{"formula": "3C-SiC", "sg": "F-43m", "case": "Te on C's site, charge +2, no free-carrier scattering, 1e20 defects/cm³", "xc": "HSE06 (partly with r²SCAN force constants) + T-matrix and Boltzmann transport", "remark": "the same calculation in r2SCAN missed its lab check on dopants that give free carriers; the defect's scattering is probably a little low; may not be converged in the phonon mesh", "phonon thermal conductivity at 300 K with defect-induced force-constant changes but no mass difference [W/mK]": 326}